Simulation summary

zinc-blende GaAs [F4̄3m, cubic], Be dopant on a Ga site next to a Sn dopant on a Ga site, charge 0, atom: As with 1 Be at 2.30 Å, 2 Ga at 2.46 Å and 1 Sn at 2.60 Å, 2.3 Å from the defect; HSE06 ΔSCF on r2SCAN geometries (remark: such values missed their lab check; one k-point can split like atoms by about 0.3 eV); core-level As 3d binding-energy shift (relative to the perfect crystal) 0.07 eV